DFT results

crystal, space group, theory, density of states within about 0.2 eV of the Fermi energy [states/eV per atom], Hill shear modulus [GPa], Hill Young's modulus EH [GPa], isotropic Poisson ratio (VRH), longitudinal wave velocity of the polycrystalline aggregate [km s⁻¹], S-wave velocity of the polycrystalline material [km s⁻¹]
platinum diarsenide, Pnnm, DFT (PBE), 0.142, 68.91, 175.3, 0.272, 4.721, 2.642